Calculated properties

Within RPBE//r2SCAN+rVV10, the removal of one surface atom as TiF4(g) on TiO2-terminated tetragonal SrTiO3(001), initially bare, with 2.5 O per nm² each replaced by 2 F (lateral cell area of 1.21 nm²) (remark: not checked against measurements; an upper bound) is found to have a removal energy (at the easiest site found, with any ligands taken from the surface) of 3.23 eV.
A pair made of a vacancy on the oxygen sublattice and silicon on the hafnium site in monoclinic hafnium oxide in P21/c, no. 14 (O site, CN = 3 (Hf), d_avg = 2.08 Å, M = 1 μB (q = +1), 0 μB (q = 0), metastable at q = +1) was studied in DD-r2SCAN (remark: one charge is never the lowest (negative U)), where its transition level above valence band (+1/0) equals 3.93 eV and its transition level below conduction band (+1/0) equals 2.65 eV.
An In atom (with a share of the trapped electrons; neighbours O at 2.10, 2.19, 2.23 and 2.28 Å; nearest metal Ga at 2.62 Å; 4.56 Å from the defect) at interstitial H (charge -1; as a hydroxyl; nearest metals Ga at 2.5 Å, Ga at 2.5 Å, Ga at 2.6 Å, Ga at 2.6 Å and Ga at 3.0 Å) in amorphous indium-gallium oxide (1:5 In:Ga) was studied in LAK ΔSCF on r2SCAN geometries (remark: not checked against measurements; a learned potential made the glass; metals trap two of the electrons, and in HSE06 such forms are almost never as stable as charge +1; without the cell's charged background, about 0.2 eV higher per unit of positive charge), where its core-level In 3d binding-energy shift (relative to its element's mean in the defect-free film) equals -0.80 eV.
A pair made of the potassium interstitial and aluminum on the silicon site in alpha-quartz silica in P3221, no. 154 (charge +1, spin 1/2, about C1 symmetry, nucleus: O with 2 Si at 1.61 to 1.62 Å, 2.56 Å from the atom with the most spin) was studied in HSE (remark: HSE06, which gave the structure, may spread the hole too far), where its principal ¹⁷O hyperfine value (smallest in size) equals -2.46 MHz, its principal ¹⁷O hyperfine value (middle in size) equals -2.50 MHz, its principal ¹⁷O hyperfine value (largest in size) equals -30.5 MHz and its core-polarization part of the isotropic ¹⁷O hyperfine coupling equals 7.52 MHz.
Within r2SCAN + one-dimensional multiphonon theory with HSE06 coupling, Ga on Zr's site in monoclinic ZrO2 in P21/c (net spin 2 μB at charge +1 and 1 μB at charge 0, in a metastable form at charge +1) (remark: the same atoms are lower as another defect; one charge would lose its carrier to a band; the host also self-traps holes; from an extrapolated curve; such values missed their lab check badly, and real capture can be far faster) is found to have a direct multiphonon capture cross-section at 300 K (hole capture at charge 0) of 2.8e-17 cm².
A pair made of hafnium on the yttrium site and germanium on the yttrium site in bixbyite yttrium oxide (charge -1, spin 1/2, on the Y site with 6 O at a mean 2.28 Å and the Y site with 6 O at a mean 2.28 Å, about C1 symmetry, nucleus: Hf with 6 O at 1.97 to 2.22 Å, part of the defect, 3.86 Å from the atom with the most spin) was studied in HSE (remark: the isotropic part lacks core polarization), where its principal ¹⁷⁷Hf hyperfine value (smallest in size) equals -0.67 MHz, its principal ¹⁷⁷Hf hyperfine value (middle in size) equals -0.82 MHz and its principal ¹⁷⁷Hf hyperfine value (largest in size) equals -0.87 MHz.
Iron on the platinum site in platinum dialuminide in Fm-3m, no. 225 (chemical-potential range limited by precipitation of the pure elements or by vacancies forming spontaneously, without other compounds as competing phases) was studied in r²SCAN (remark: not checked against measurements), where its solution energy (Pt-rich, Fe from bulk Fe) equals 3.18 eV and its solution energy (Al-rich, Fe from bulk Fe) equals 0.28 eV.
Within GGA-PBEsol, perovskite (SrZrO3)_8 containing 1 substitutional Cd at Sr positions (no residual stress, S.G. Pm, a ≤ b ≤ c in the pseudocubic frame, single domain at 0 K under constant strain) (remark: the same calculation in r2SCAN+rVV10 missed its lab check; the cell is polar, so this may be a frozen ferroelectric's response) is found to have a lowest principal static permittivity of 34.7, a middle principal static permittivity of 38.2 and a highest principal static permittivity of 40.9.
A pair made of zinc on the indium site and silicon on the indium site in bixbyite indium oxide in Ia-3, no. 206 (charge +1, spin 1/2, on the In site with 6 O at a mean 2.19 Å and the In site with 6 O at a mean 2.19 Å, about C1 symmetry, nucleus: Zn with 5 O at 2.03 to 2.21 Å, part of the defect, 4.54 Å from the atom with the most spin) was studied in PBEsol on HSE06 geometries (remark: a lower, rearranged state exists; the isotropic part lacks core polarization), where its isotropic ⁶⁷Zn hyperfine coupling a equals -0.70 MHz and its axial ⁶⁷Zn hyperfine coupling b (A∥ = a + 2b) equals 0.14 MHz.
Ge diffusion in bulk bcc Mo was studied in RPBE (remark: the same calculation in r2SCAN missed its lab check), where its migration barrier of the pair of substitutional Ge and a vacancy on Mo sites equals 1.35 eV.
Within GGA-PBEsol, the tetragonal (P42/nmc) phase of HfO2 doped with Y on 12.5% of cation sites, with 3.12% of the O sites vacant for charge compensation (Hf28Y4O62 SQS supercell, one configuration, matched to the polar phase's (111) plane at -2% biaxial strain, own lowest-energy orientation) (remark: the same calculation in r2SCAN+rVV10 missed its lab check; the tetragonal cell is distorted, and is tetragonal only on average) is found to have an energy relative to the polar Pca21 film of -19.1 meV per formula unit.
Within HSE, zinc on the aluminum site in ordered In0.5Al0.5P in P-4m2, no. 115 is found to have a distance from the Zn atom to its nearest neighbour, P (charge 0) of 2.38 Å, a displacement of the Zn atom from the lattice site (charge 0) of 0.02 Å, a distance from the Zn atom to its nearest neighbour, P (charge -1) of 2.40 Å and a displacement of the Zn atom from the lattice site (charge -1) of 0.01 Å.
Within PBEsol on rescaled r2SCAN geometries, a free-standing 1.59 nm diameter [0001] nanowire of WC in P-6m2 (54 atoms per repeat, as W27C27) (remark: not checked against measurements) is found to have an excess energy over the bulk crystal (0 K) of 0.635 eV/atom and an excess energy per nominal surface area (0 K) of 3.91 J/m².
Within r²SCAN, germanium on the titanium site in anatase (titanium dioxide) (spin state with total moment 1 μB for defect charge +1 and 0 μB for defect charge 0) (remark: one charge would lose its carrier to a band) is found to have a mass-weighted displacement ΔQ between the charge states (+1/0) of 1.83 amu^½ Å and a largest displacement of an atom between the charge states (+1/0) of 0.15 Å.
Within HSE06 on r2SCAN geometries, an O atom (bonded to 2 In and 2 Zn at 1.94 to 2.24 Å) in amorphous indium-zinc oxide (1:3 In:Zn) (defect-free quenched configuration #5) (remark: such values missed their lab check; a learned potential made the glass) is found to have a quadrupole coupling C_Q of ¹⁷O of -2.85 MHz.
N diffusion along the coincidence interface of Ru(0001) with N-terminated wurtzite AlN(000-1) (4:3 supercell match, relative rotation 30°, with the strain (0.5% and 0.5%) applied to AlN) was studied in RPBE (remark: the same calculation in r2SCAN missed its lab check; an idealized interface), where its activation energy including any defect formation (along [2-1-10]) equals 1.14 eV, its activation energy including any defect formation (along [01-10]) equals 1.14 eV, its activation energy in the easiest direction minus the bulk's equals 0.27 eV and its activation energy in the easiest direction minus the bulk's, plus the segregation energy equals -0.35 eV.
Within HSE, sodium at a substitutional site in carbon in Fd-3m, no. 227 (net charge 0, spin state S = 3/2, defect symmetry ~Td) (remark: such values missed their lab check; not corrected for spin contamination; values under 150 MHz may be the supercell's) is found to have a zero-field splitting D (spin-spin part only) of 0.00 MHz and a size of the zero-field splitting E (spin-spin part only) of 0.00 MHz.
Within PBEsol ΔSCF on r2SCAN+rVV10 geometries, a C atom (in C14H17Ru; bonded to H, 2 C and Ru; one of 7 alike) of the adsorbed product of the step Ru(EtCp)2 → C14H17Ru* + H* (Ru(EtCp)2 dissociates at a C-H bond of an ethyl's CH3) on Ru(0001), with a quarter layer of O in hcp hollows (2×2) (coverage 0.99 per nm²) (remark: not checked against measurements; the product may have lower forms) is found to have a core-level C 1s binding-energy shift (relative to C bonded to H, 2 C and Ru in gaseous Ru(EtCp)2, the lower in binding energy of 2 such, after adding the adsorbate-free surface's work function) of -0.18 eV.
Within TASK, a gallium vacancy near the interface of SiO2 with the two polar faces of GaN (3.9 Å into the GaN from interface 2 (N-face (000-1) GaN against SiO2), site bonded to 4 N) (remark: one site in one model; one charge is only metastable; the defect moves or rebonds away from this site; not converged with the cell's size; an unsure charge correction; the same calculation in HSE06 missed its lab check) is found to have a transition level above valence band of GaN (+4/+3) of -0.36 eV.
a 6-layer stack of BN in Ab Bc Ab Ca Bc Ca stacking (site order: bottom to top, uppercase = anion) was studied in HSE06 on r2SCAN+rVV10 geometries (remark: not checked against measurements), where its mean electrostatic potential at layer 2's atoms minus layer 1's (from the bottom) equals 130.7 mV, its mean electrostatic potential at layer 3's atoms minus layer 2's (from the bottom) equals -113.1 mV, its mean electrostatic potential at layer 4's atoms minus layer 3's (from the bottom) equals -118.5 mV, its mean electrostatic potential at layer 5's atoms minus layer 4's (from the bottom) equals -116.3 mV and its mean electrostatic potential at layer 6's atoms minus layer 5's (from the bottom) equals 87.3 mV.
Within r²SCAN, an N dangling bond (backed by two Si) with added H near the interface of Si3N4 on the polar faces of GaN (5.3 Å into amorphous Si3N4 from interface 1 (Ga face, (0001), of GaN)) (remark: one site in one model; a lower structure may be missing; a form with H as a separate proton is probably lower; not checked against measurements) is found to have a binding energy (positive if bound) relative to interstitial H 1.8 Å into the amorphous Si3N4 (Fermi level at the VBM of GaN) of -1.80 eV.
Within CCSD(T)//ωB97X-D3(BJ), the Sn(GeH3)Cl2 + Cl⁻ channel of DEA to gaseous Sn(GeH3)Cl3 (remark: not checked against measurements) is found to have a thermochemical threshold energy at 0 K of 0.18 eV.
Al substituting for Zr near the a-ZrO2/a-Al2O3 interface (a-ZrO2 side, 1.3 Å from interface 1, site with 7 O nearest neighbors) was studied in r²SCAN (remark: one site in one model; a metastable level in HSE06; the glass itself may hold the carrier; not converged with the cell's size; the same calculation in HSE06 missed its lab check), where its transition level above valence band of amorphous ZrO2 (0/-1) equals 0.32 eV.
Within rev-vdW-DF2, the reaction C2H6* → C2H5* + H* on W(110) (remark: not checked against measurements) is found to have a reaction energy (each species adsorbed separately) of -0.80 eV.
Within LDA, polar orthorhombic (Pca21) Hf0.5Zr0.5O2 with Ge on 6.25% of the cation sites and Ti on 6.25% of the cation sites (zero external stress, single Hf14Zr14Ge2Ti2O64 SQS cell, concerted ferroelectric switching via tetragonal geometry) (remark: the same calculation in r2SCAN+rVV10 missed its lab check; real films switch at far lower fields) is found to have an intrinsic coercive field from the path's steepest slope (forward) of 8.9 MV/cm and an intrinsic coercive field from the path's steepest slope (backward) of 9.6 MV/cm.
Within harmonic transition-state theory on RPBE//rev-vdW-DF2, Ir(CH2CHCH2)(CO)3* → Ir(CH2CHCH)(CO)3* + H* on Ir(211) already carrying 2.2 × 10¹⁴ CH2CHCH2/cm² (simulation cell of 1.82 nm² in the surface plane) (remark: may be too fast, as any rise to the separated fragments isn't counted) is found to have a log10 of the reaction probability per collision from the gas (300 °C, if the layer doesn't block it) of -5.0.
SiMe3(NMe2) adsorbed on GaAs(110), with one OH on each top Ga and one H on each top As (coverage 0.74 per nm², reacted: SiC5H16N (with H from the surface, unbound)) was studied in ωB97M-V//r2SCAN+rVV10 (remark: not checked against measurements; the surface is metastable, as it has a lower form; other products may be lower), where its reactive adsorption energy from the gas (negative if exothermic) equals -1.50 eV.
Within rev-vdW-DF2, the band of the antisymmetric N-H stretch of weakly hydrogen-bonded NH2 bonded to Si (the lower in wavenumber of 2 such; 2 modes per cell) at the reacting site after the step N-H* + HfI4 → N-HfI3* + HI on β-Si3N4(0001) with 6.0 NH2 and 6.0 NH per nm² (1.5 nm² cell) (remark: the product may have lower forms) is found to have a mean length of the stretching bonds of 1.022 Å.
HfO2:Al,H (Pbcn, Al cation fraction 3.12%, H anion fraction 1.56%) (stress-free, Hf31AlO63H SQS supercell, one configuration) was studied in GGA-PBEsol (remark: not checked against measurements), where its shortest edge of the pseudocubic cell equals 4.900 Å, its middle edge of the pseudocubic cell equals 5.183 Å and its longest edge of the pseudocubic cell equals 5.698 Å.
An O atom (bonded to C and Si, and to Cu of the surface; one of 2 alike) of intact adsorbed Si(nPr)(OMe)3 on bare (111)-oriented copper surface (at a coverage of 0.67/nm²) was studied in r2SCAN ΔSCF on r2SCAN+rVV10 geometries (remark: not checked against measurements), where its core-level O 1s binding-energy shift (relative to O bonded to C and Si in gaseous Si(nPr)(OMe)3, after adding the adsorbate-free surface's work function) equals -0.16 eV.
Si substituting for Al at the coincidence interface of RuAl(110) with Ti(0001) (one solute atom per 1.26 nm², matched at 10:18 surface cells, rotated by 5.3°, Ti strained by -2.2% and -4.2%) was studied in GGA-PBEsol (remark: the same calculation in r2SCAN missed its lab check; an idealized interface, with no sites tried inside the Ti; a lower structure may exist; a lower, rearranged form isn't counted; the conductor would break within itself first), where its Rice-Wang change in the work of separation per solute atom (negative if embrittling) (solute on the Ti fracture surface) equals 3.45 eV.
Within r²SCAN, an O atom (bonded to 1 In and 2 Ga; 3.85 Å from the defect) at an O vacancy (charge 0; the missing O was bonded to 3 Ga; nearest metals Ga at 1.5 Å, In at 2.2 Å, Ga at 2.8 Å, Ga at 2.9 Å and Ga at 3.4 Å) in amorphous In-Ga oxide (In:Ga = 1:2) (remark: such values missed their lab check; a learned potential made the glass) is found to have a quadrupole coupling C_Q of ¹⁷O of 5.54 MHz and a field-gradient asymmetry η of 0.64.